Computed values

We ran r²SCAN on an O atom (bonded to 1 In and 2 Ga; 2.72 Å from the defect) at an O vacancy holding two H (charge +2; as one H on metal and a hydroxyl; the missing O was bonded to 4 Ga; nearest metals Ga at 1.8 Å, Ga at 2.0 Å, Ga at 2.2 Å, Ga at 2.2 Å and Ga at 3.3 Å) in amorphous In-Ga oxide (In:Ga = 1:2) (remark: not checked against measurements; a learned potential made the glass; without the cell's charged background, about 0.2 eV higher per unit of positive charge; with the core hole its sign may differ) and found that its initial-state oxygen 1s core-electron binding energy minus its mean value in the film without defects is 0.24 eV and its ΔEB(O 1s, initial state) with respect to the same site in the defect-free cell is -0.15 eV.
We ran r²SCAN on an O atom (bonded to 3 In; 3.47 Å from the defect) at an O vacancy (charge 0; the missing O was bonded to 3 In; nearest metals In at 2.0 Å, Zn at 2.2 Å, In at 2.4 Å, In at 2.5 Å and In at 2.9 Å) in amorphous In-Ga-Zn-O (In:Ga:Zn = 5:1:3) (remark: not checked against measurements; a learned potential made the glass; the structure isn't a minimum in HSE06; it may ionize in a larger cell; with the core hole its sign may differ) and found that its initial-state oxygen 1s core-electron binding energy minus its mean value in the film without defects is -0.46 eV and its ΔEB(O 1s, initial state) with respect to the same site in the defect-free cell is 0.03 eV.
When an O atom (bonded to 3 In; 3.60 Å from the defect) at interstitial H (charge -1; as a hydroxyl; nearest metals Ga at 2.4 Å, In at 2.7 Å, Ga at 2.7 Å, In at 2.9 Å and Ga at 3.2 Å) in amorphous InGaZnO4 cooled from the melt at 3 K/ps is calculated with r²SCAN (remark: not checked against measurements; a learned potential made the glass; it may ionize in a larger cell; metals trap two of the electrons, and in HSE06 such forms are almost never as stable as charge +1; without the cell's charged background, about 0.2 eV higher per unit of positive charge; with the core hole its sign may differ), the initial-state oxygen 1s core-electron binding energy minus its mean value in the film without defects is -0.49 eV and the ΔEB(O 1s, initial state) with respect to the same site in the defect-free cell is -0.09 eV.
We ran r²SCAN on an O atom (bonded to 2 In, 1 Ga and 1 Zn; to 3 In and 1 Ga without the defect; 2.55 Å from the defect) at interstitial H (charge -1; as H on metal; nearest metals Zn at 1.6 Å, Zn at 1.7 Å, In at 2.6 Å, Ga at 2.9 Å and Zn at 3.2 Å) in amorphous In-Ga-Zn-O (In:Ga:Zn = 2:1:1) (remark: not checked against measurements; a learned potential made the glass; usually not the lowest form at this charge; includes a lasting rearrangement of the glass; without the cell's charged background, about 0.2 eV higher per unit of positive charge; with the core hole its sign may differ) and found that its initial-state oxygen 1s core-electron binding energy minus its mean value in the film without defects is 0.08 eV and its ΔEB(O 1s, initial state) with respect to the same site in the defect-free cell is -0.15 eV.
We ran r²SCAN on an O atom (bonded to 1 In and 3 Zn; 3.72 Å from the defect) at an O vacancy (charge +2; the missing O was bonded to 1 In and 3 Zn; nearest metals Zn at 2.0 Å, Zn at 2.2 Å, In at 2.4 Å, Zn at 2.7 Å and Zn at 3.3 Å) in amorphous In-Zn oxide (In:Zn = 1:2) (remark: not checked against measurements; a learned potential made the glass; includes a lasting rearrangement of the glass; without the cell's charged background, about 0.2 eV higher per unit of positive charge; with the core hole its sign may differ) and found that its initial-state oxygen 1s core-electron binding energy minus its mean value in the film without defects is -0.18 eV and its ΔEB(O 1s, initial state) with respect to the same site in the defect-free cell is 0.20 eV.
We ran r²SCAN on an O atom (bonded to 1 In and 3 Zn; to 3 Zn without the defect; 3.54 Å from the defect) at an O vacancy holding one H (charge +1; as H on metal; the missing O was bonded to 2 In and 2 Zn; nearest metals Zn at 2.0 Å, In at 2.2 Å, Zn at 2.2 Å, In at 2.3 Å and Ga at 3.7 Å) in amorphous In-Ga-Zn-O (In:Ga:Zn = 5:1:6) (remark: not checked against measurements; a learned potential made the glass; without the cell's charged background, about 0.2 eV higher per unit of positive charge; with the core hole its sign may differ) and found that its initial-state oxygen 1s core-electron binding energy minus its mean value in the film without defects is 0.37 eV and its ΔEB(O 1s, initial state) with respect to the same site in the defect-free cell is 0.18 eV.
We ran r²SCAN on an O atom (bonded to 2 In and 2 Ga; 2.93 Å from the defect) at interstitial H (charge -1; as H on metal; nearest metals Ga at 1.5 Å, Ga at 2.5 Å, In at 2.6 Å, In at 3.0 Å and In at 3.1 Å) in amorphous In-Ga-Zn-O (In:Ga:Zn = 2:2:1) (remark: not checked against measurements; a learned potential made the glass; usually not the lowest form at this charge; includes a lasting rearrangement of the glass; without the cell's charged background, about 0.2 eV higher per unit of positive charge; with the core hole its sign may differ) and found that its initial-state oxygen 1s core-electron binding energy minus its mean value in the film without defects is 0.35 eV and its ΔEB(O 1s, initial state) with respect to the same site in the defect-free cell is 0.06 eV.
We ran r²SCAN on an O atom (bonded to 3 In and 1 Zn; 2.79 Å from the defect) at interstitial H (charge -1; as H on metal; nearest metals Zn at 1.6 Å, In at 1.8 Å, In at 3.0 Å, Ga at 3.2 Å and In at 3.2 Å) in amorphous In-Ga-Zn-O (In:Ga:Zn = 4:1:1) (remark: not checked against measurements; a learned potential made the glass; usually not the lowest form at this charge; without the cell's charged background, about 0.2 eV higher per unit of positive charge; with the core hole its sign may differ) and found that its initial-state oxygen 1s core-electron binding energy minus its mean value in the film without defects is -0.10 eV and its ΔEB(O 1s, initial state) with respect to the same site in the defect-free cell is -0.15 eV.
When an O atom (neighbours Ga at 1.82 Å (which has 4 O), In at 2.14 Å (5 O), In at 2.19 Å (5 O)) in amorphous indium-gallium oxide (3:1 In:Ga) (sample 3, generated by quenching, no defect introduced) is calculated with r²SCAN (remark: not checked against measurements; a learned potential made the glass), the initial-state oxygen 1s core-electron binding energy minus its mean value in the film without defects is 0.11 eV.
We ran r²SCAN on an O atom (of a hydroxyl; neighbours In at 2.16 Å (which has 5 O), In at 2.27 Å (6 O); H at 0.980 Å; 0.98 Å from the defect) at interstitial H (charge -1; as a hydroxyl; nearest metals In at 2.7 Å, In at 2.7 Å, In at 2.9 Å, In at 3.0 Å and Ga at 3.0 Å) in amorphous In-Ga-Zn-O (In:Ga:Zn = 3:1:1) (remark: not checked against measurements; a learned potential made the glass; metals trap two of the electrons, and in HSE06 such forms are almost never as stable as charge +1; without the cell's charged background, about 0.2 eV higher per unit of positive charge; with the core hole its sign may differ) and found that its initial-state oxygen 1s core-electron binding energy minus its mean value in the film without defects is 0.58 eV and its ΔEB(O 1s, initial state) with respect to the same site in the defect-free cell is 0.96 eV.
When an O atom (bonded to 2 Ga and 1 Zn; 3.63 Å from the defect) at interstitial H (charge -1; as a hydroxyl; nearest metals Zn at 2.2 Å, In at 2.5 Å, In at 2.7 Å, Ga at 3.3 Å and Ga at 3.3 Å) in amorphous In-Ga-Zn-O (In:Ga:Zn = 3:1:2) is calculated with r²SCAN (remark: not checked against measurements; a learned potential made the glass; the structure isn't a minimum in HSE06; it may ionize in a larger cell; metals trap two of the electrons, and in HSE06 such forms are almost never as stable as charge +1; includes a lasting rearrangement of the glass; without the cell's charged background, about 0.2 eV higher per unit of positive charge; with the core hole its sign may differ), the initial-state oxygen 1s core-electron binding energy minus its mean value in the film without defects is 0.21 eV and the ΔEB(O 1s, initial state) with respect to the same site in the defect-free cell is 0.19 eV.
When an O atom (bonded to 1 Ga and 2 Zn; 3.69 Å from the defect) at an O vacancy holding two H (charge +2; as one H on metal and a hydroxyl; the missing O was bonded to 2 Ga and 1 Zn; nearest metals Ga at 1.7 Å, Ga at 2.1 Å, Zn at 2.2 Å, Zn at 3.3 Å and Zn at 3.5 Å) in amorphous Ga-Zn oxide (Ga:Zn = 1:1) is calculated with r²SCAN (remark: not checked against measurements; a learned potential made the glass; without the cell's charged background, about 0.2 eV higher per unit of positive charge; with the core hole its sign may differ), the initial-state oxygen 1s core-electron binding energy minus its mean value in the film without defects is -0.28 eV and the ΔEB(O 1s, initial state) with respect to the same site in the defect-free cell is 0.01 eV.
When an O atom (neighbours In at 2.17 Å (which has 5 O), In at 2.18 Å (4 O), In at 2.25 Å (6 O), In at 2.51 Å (6 O); 2.57 Å from the defect) at an O vacancy holding one H (charge +1; as H on metal; the missing O was bonded to 3 In; nearest metals In at 2.0 Å, In at 2.1 Å, In at 2.5 Å, Ga at 3.2 Å and In at 3.5 Å) in amorphous indium-gallium oxide (1:1 In:Ga) is calculated with r²SCAN (remark: not checked against measurements; a learned potential made the glass; without the cell's charged background, about 0.2 eV higher per unit of positive charge; with the core hole its sign may differ), the initial-state oxygen 1s core-electron binding energy minus its mean value in the film without defects is 0.52 eV and the ΔEB(O 1s, initial state) with respect to the same site in the defect-free cell is 0.59 eV.
When an O atom (bonded to 2 Ga and 2 Zn; 3.55 Å from the defect) at interstitial H (charge +1; as a hydroxyl; nearest metals Zn at 2.4 Å, Zn at 2.5 Å, Ga at 2.6 Å, Zn at 2.7 Å and In at 2.7 Å) in amorphous In-Ga-Zn oxide (In:Ga:Zn = 1:3:2) is calculated with r²SCAN (remark: not checked against measurements; a learned potential made the glass; without the cell's charged background, about 0.2 eV higher per unit of positive charge; with the core hole its sign may differ), the initial-state oxygen 1s core-electron binding energy minus its mean value in the film without defects is 0.31 eV and the ΔEB(O 1s, initial state) with respect to the same site in the defect-free cell is 0.11 eV.
When an O atom (bonded to 3 Ga; 3.35 Å from the defect) at interstitial H (charge -1; as a hydroxyl; nearest metals Ga at 2.2 Å, Ga at 2.7 Å, Ga at 3.0 Å, Ga at 3.2 Å and Ga at 3.3 Å) in non-crystalline Ga2O3 is calculated with r²SCAN (remark: not checked against measurements; a learned potential made the glass; metals trap two of the electrons, and in HSE06 such forms are almost never as stable as charge +1; includes a lasting rearrangement of the glass; without the cell's charged background, about 0.2 eV higher per unit of positive charge; with the core hole its sign may differ), the initial-state oxygen 1s core-electron binding energy minus its mean value in the film without defects is -0.43 eV and the ΔEB(O 1s, initial state) with respect to the same site in the defect-free cell is -0.08 eV.
When an O atom (bonded to 3 In and 1 Ga; 2.92 Å from the defect) at interstitial H (charge -1; as H on metal; nearest metals In at 1.9 Å, In at 1.9 Å, Ga at 2.8 Å, Ga at 2.9 Å and In at 3.2 Å) in amorphous In-Ga-Zn-O (In:Ga:Zn = 4:2:3) is calculated with r²SCAN (remark: not checked against measurements; a learned potential made the glass; usually not the lowest form at this charge; without the cell's charged background, about 0.2 eV higher per unit of positive charge; with the core hole its sign may differ), the initial-state oxygen 1s core-electron binding energy minus its mean value in the film without defects is 0.33 eV and the ΔEB(O 1s, initial state) with respect to the same site in the defect-free cell is 0.06 eV.
When an O atom (neighbours Ga at 1.90 Å (which has 4 O), Zn at 1.90 Å (4 O), In at 2.10 Å (6 O), In at 2.47 Å (6 O)) in amorphous In-Ga-Zn-O (In:Ga:Zn = 1:2:1) (sample 3, generated by quenching, no defect introduced) is calculated with r²SCAN (remark: not checked against measurements; a learned potential made the glass), the initial-state oxygen 1s core-electron binding energy minus its mean value in the film without defects is -0.12 eV.
We ran r²SCAN on an O atom (bonded to 1 In and 2 Zn; 3.74 Å from the defect) at an O vacancy holding one H (charge -1; as H on metal; the missing O was bonded to 1 In, 2 Ga and 1 Zn; nearest metals Ga at 1.3 Å, In at 1.7 Å, Zn at 2.7 Å, Ga at 3.1 Å and Zn at 3.3 Å) in amorphous In-Ga-Zn-O (In:Ga:Zn = 2:1:3) (remark: not checked against measurements; a learned potential made the glass; metals trap two of the electrons, and in HSE06 such forms are almost never as stable as charge +1; without the cell's charged background, about 0.2 eV higher per unit of positive charge; with the core hole its sign may differ) and found that its initial-state oxygen 1s core-electron binding energy minus its mean value in the film without defects is -0.64 eV and its ΔEB(O 1s, initial state) with respect to the same site in the defect-free cell is 0.21 eV.
When an O atom (neighbours Zn at 1.91 Å (which has 4 O), In at 2.14 Å (5 O), In at 2.21 Å (6 O), Zn at 2.24 Å (5 O)) in amorphous In-Ga-Zn-O (In:Ga:Zn = 2:1:2) (sample 2, generated by quenching, no defect introduced) is calculated with r²SCAN (remark: not checked against measurements; a learned potential made the glass), the initial-state oxygen 1s core-electron binding energy minus its mean value in the film without defects is -0.40 eV.
When an O atom (bonded to 2 In and 2 Zn; 2.90 Å from the defect) at an O vacancy (charge 0; the missing O was bonded to 3 In; nearest metals In at 1.8 Å, In at 1.9 Å, In at 2.7 Å, Zn at 3.0 Å and Zn at 3.3 Å) in amorphous In-Zn oxide (In:Zn = 1:1) is calculated with r²SCAN (remark: not checked against measurements; a learned potential made the glass; with the core hole its sign may differ), the initial-state oxygen 1s core-electron binding energy minus its mean value in the film without defects is 0.28 eV and the ΔEB(O 1s, initial state) with respect to the same site in the defect-free cell is 0.00 eV.
When an O atom (bonded to 1 In, 1 Ga and 1 Zn; 3.88 Å from the defect) at an O vacancy (charge +2; the missing O was bonded to 2 In, 1 Ga and 1 Zn; nearest metals In at 2.0 Å, Zn at 2.2 Å, Ga at 2.3 Å, In at 2.7 Å and Zn at 3.3 Å) in amorphous In-Ga-Zn-O (In:Ga:Zn = 1:3:6) is calculated with r²SCAN (remark: not checked against measurements; a learned potential made the glass; includes a lasting rearrangement of the glass; without the cell's charged background, about 0.2 eV higher per unit of positive charge; with the core hole its sign may differ), the initial-state oxygen 1s core-electron binding energy minus its mean value in the film without defects is -0.16 eV and the ΔEB(O 1s, initial state) with respect to the same site in the defect-free cell is 0.14 eV.
When an O atom (bonded to 4 In; 3.41 Å from the defect) at an O vacancy (charge 0; the missing O was bonded to 2 In and 1 Ga; nearest metals In at 1.5 Å, In at 1.8 Å, Ga at 1.9 Å, Ga at 3.5 Å and In at 3.6 Å) in amorphous indium-gallium oxide (2:1 In:Ga) is calculated with r²SCAN (remark: not checked against measurements; a learned potential made the glass; with the core hole its sign may differ), the initial-state oxygen 1s core-electron binding energy minus its mean value in the film without defects is -0.18 eV and the ΔEB(O 1s, initial state) with respect to the same site in the defect-free cell is 0.04 eV.
When an O atom (bonded to 4 Zn; 3.57 Å from the defect) at an O vacancy (charge +2; the missing O was bonded to 4 Zn; nearest metals Zn at 2.1 Å, Zn at 2.3 Å, Zn at 2.3 Å, Zn at 2.4 Å and Zn at 2.9 Å) in amorphous Ga-Zn oxide (Ga:Zn = 1:5) is calculated with r²SCAN (remark: not checked against measurements; a learned potential made the glass; without the cell's charged background, about 0.2 eV higher per unit of positive charge; with the core hole its sign may differ), the initial-state oxygen 1s core-electron binding energy minus its mean value in the film without defects is 0.75 eV and the ΔEB(O 1s, initial state) with respect to the same site in the defect-free cell is 0.19 eV.
When an O atom (bonded to 4 In; 2.36 Å from the defect) at interstitial H (charge -1; as H on metal; nearest metals In at 1.8 Å, In at 2.0 Å, In at 2.2 Å, In at 3.0 Å and In at 3.4 Å) in non-crystalline In2O3 is calculated with r²SCAN (remark: not checked against measurements; a learned potential made the glass; usually not the lowest form at this charge; includes a lasting rearrangement of the glass; without the cell's charged background, about 0.2 eV higher per unit of positive charge; with the core hole its sign may differ), the initial-state oxygen 1s core-electron binding energy minus its mean value in the film without defects is 0.08 eV and the ΔEB(O 1s, initial state) with respect to the same site in the defect-free cell is -0.20 eV.
When an O atom (bonded to 1 In and 2 Ga; 2.56 Å from the defect) at interstitial H (charge +1; as a hydroxyl; nearest metals Ga at 2.4 Å, In at 2.6 Å, In at 2.9 Å, Zn at 3.0 Å and Ga at 3.1 Å) in amorphous In-Ga-Zn-O (In:Ga:Zn = 2:3:1) is calculated with r²SCAN (remark: not checked against measurements; a learned potential made the glass; includes a lasting rearrangement of the glass; without the cell's charged background, about 0.2 eV higher per unit of positive charge; with the core hole its sign may differ), the initial-state oxygen 1s core-electron binding energy minus its mean value in the film without defects is 0.03 eV and the ΔEB(O 1s, initial state) with respect to the same site in the defect-free cell is 0.00 eV.
When an O atom (bonded to 3 In and 1 Ga; 2.93 Å from the defect) at an O vacancy (charge 0; the missing O was bonded to 2 In and 1 Ga; nearest metals Ga at 1.8 Å, In at 2.1 Å, In at 2.6 Å, In at 3.1 Å and In at 3.2 Å) in amorphous In-Ga-Zn oxide (In:Ga:Zn = 10:1:1) is calculated with r²SCAN (remark: not checked against measurements; a learned potential made the glass; it may ionize in a larger cell; with the core hole its sign may differ), the initial-state oxygen 1s core-electron binding energy minus its mean value in the film without defects is 0.12 eV and the ΔEB(O 1s, initial state) with respect to the same site in the defect-free cell is 0.06 eV.
We ran r²SCAN on an O atom (bonded to 1 In and 3 Zn; 3.35 Å from the defect) at interstitial H (charge -1; as a hydroxyl; nearest metals Zn at 2.4 Å, Zn at 2.5 Å, In at 2.6 Å, Zn at 2.7 Å and In at 2.9 Å) in amorphous indium-zinc oxide (1:5 In:Zn) (remark: not checked against measurements; a learned potential made the glass; it may ionize in a larger cell; metals trap two of the electrons, and in HSE06 such forms are almost never as stable as charge +1; without the cell's charged background, about 0.2 eV higher per unit of positive charge; with the core hole its sign may differ) and found that its initial-state oxygen 1s core-electron binding energy minus its mean value in the film without defects is 0.22 eV and its ΔEB(O 1s, initial state) with respect to the same site in the defect-free cell is -0.03 eV.